Simulation summary

When the recoil ejection of MoBr2 from the surface of initially clean Mo(110) with 7.2 Br atoms added per nm² (whole MoBr<sub>2</sub> group kicked away from the surface along its normal, ligands shared with neighbours included, 10 Mo-Mo and 4 Br-Mo surface bonds, Mo 2.08 Å below the topmost atom, 0.84 nm² slab cell at 0 K, single trajectory, 9.642 eV recoil) is calculated with r2SCAN molecular dynamics, the Δz of MoBr<sub>2</sub> at 244.53 fs is 3.51 Å and the Δz of MoBr<sub>2</sub> at 328.53 fs is 4.00 Å.